DFT results

formula & space group & case & functional & remark & result \\
\hline
2H-MoS2 & - & Ta_i defect & r2SCAN+rVV10 & this charge state isn't settled & Q_Bader(Ta), q = +1 1.62 e; Q_Bader(Ta), q = 0 1.71 e \\
CuAu-I AlAs2Ga & - & Ta_Al defect, atomically ordered alloy & r2SCAN & - & Q_Bader(Ta), q = +2 1.59 e; Q_Bader(Ta), q = +1 1.46 e; Q_Bader(Ta), q = 0 1.30 e \\
B-Nb2O5 & C2/c & interstitial Ta & r2SCAN & the guest may have taken a host atom's site & Q_Bader(Ta), q = +5 3.10 e; Q_Bader(Ta), q = +3 3.06 e; Q_Bader(Ta), q = +1 3.05 e \\
AlAs & - & Ta_i defect & r2SCAN & - & Q_Bader(Ta), q = +2 0.59 e; Q_Bader(Ta), q = +1 0.23 e; Q_Bader(Ta), q = 0 -0.09 e \\
4H-CSi & - & Ta_i defect & r2SCAN & this charge state isn't settled & Q_Bader(Ta), q = +3 1.36 e; Q_Bader(Ta), q = +1 0.70 e \\
hexagonal La2O3 & #164 & Ta_La defect & r2SCAN & - & Q_Bader(Ta), q = +2 3.00 e; Q_Bader(Ta), q = +1 2.49 e; Q_Bader(Ta), q = 0 1.95 e; Q_Bader(Ta), q = -3 1.00 e; Q_Bader(Ta), q = -4 0.80 e \\
zinc-blende GaP & F-43m & Ta on Ga's site & r2SCAN & - & Q_Bader(Ta), q = +2 1.74 e; Q_Bader(Ta), q = +1 1.60 e; Q_Bader(Ta), q = 0 1.42 e \\
rutile GeO2 & - & Ta_Ge defect & r2SCAN & - & Q_Bader(Ta), q = +1 3.10 e \\
tetragonal PbTiO3 & P4mm & Ta on Pb's site & r2SCAN & - & Q_Bader(Ta), q = +3 3.08 e \\